tetragonal Tl₂NpO₄ (thallium neptunium oxide) [I4/mmm, tetragonal] / DFT-r2SCAN / basal-plane hole effective mass 32 m₀
tetragonal GaSnSe₂ (gallium tin selenide) [I4/mcm, tetragonal] / r²SCAN+rVV10 / average volume per atom 26.1 Å³ per atom